DFT results

SiH3SiH2SiH2 adsorbed on Si-terminated CoSi2(111) precovered with 3.6 CO per nm² (1.12 nm² cell) was studied in rev-vdW-DF2, where its shortest bond from adsorbate Si to surface Co equals 2.27 Å, its shortest bond from adsorbate Si to surface Si equals 2.52 Å, its shortest bond from adsorbate H to surface Si equals 1.76 Å, its longest Si-H bond length within the adsorbate equals 1.64 Å and its longest Si-Si bond length within the adsorbate equals 2.37 Å.